Simulation summary

monoclinic HfO2 (space group P21/c), interstitial C, net spin 1 μB at charge +1 and 0 μB at charge 0 | DFT-r2SCAN (remark: such barriers missed their lab check, and real ones can be far lower) | classical electron capture barrier at charge +1 from the configuration coordinate diagram 0.02 eV | Marcus activation energy for electron capture by the defect in charge state +1 0.01 eV